formula; symmetry; system; functional; remark; result; experiment
CsMg₄SbTe₃; No. 164; -; optB86b-vdW; -; "density 3.87 g/cm³; energy relative to the most stable decomposition products 39 meV per atom"; -
Hg₃(BF₄)AsTe; No. 156; -; r2SCAN+rVV10; -; "G 7 GPa; elastic modulus (E) 20 GPa"; -
HfW₂O₈; No. 164; -; r2SCAN+U; -; bulk modulus K 34 GPa; HfW2O8 (α, P213): bulk modulus = 69 GPa (298 K)
(0001)-oriented Pt₄CuB₂ surface; No. 164; -; r²SCAN; -; WF 5.26 eV; -
Hf₃Ge; No. 82; -; r²SCAN; -; average energy of a set of vacancies 2.75 eV; -
Cs₄KSnWO₃F₉; No. 6; -; r²SCAN; -; magnetic moment 0.00 μB/atom; -
La₂AuSb₄; No. 115; neutral lanthanum-site vacancy; GGA-PBEsol; -; change in net magnetic moment per vacancy 0.00 μB; -
PbWTe₃; No. 62; -; r2SCAN+rVV10; -; "density 9.19 g/cm³; energy relative to the most stable decomposition products 137 meV per atom; cohesive energy of the solid 3.93 eV per atom; total density of states (TDOS) at EF 0.37 per eV per atom"; -
CsPt₈Si₈; No. 83; temperature: 1600; PET-MAD, by heating in classical dynamics; -; Ts (first symmetry-changing transition of the MD-averaged structure, universal ML potential) 250 K; -
half-Heusler LiMgAs; -; -; the RPA on formation and cohesion (on r2SCAN's orbitals); from grey As; RPA energy of formation ΔEf -0.90 eV per atom; -
Ba₃Ti₂O₅Br₂; No. 139; -; r2SCAN+rVV10; -; "G 41 GPa; elastic modulus (E) 101 GPa"; -
Ta3Co3GaSiAs; C222; -; HSE; -; computed band gap 1.35 eV; -
PaNi₅; No. 216; -; r²SCAN; -; magnetic moment 0.15 μB/atom; -
Ca₂Mo₃O₈; No. 2; -; r2SCAN+U+rVV10; -; ΔEf -2.47 eV per atom; -
Lu2Ni2O7; Fd-3m; -; r2SCANh; -; magnetic moment 0.00 μB/atom; -
LiLaNdSbO₆; No. 2; -; r²SCAN; 4f moments left out; magnetic moment 0.00 μB/atom; -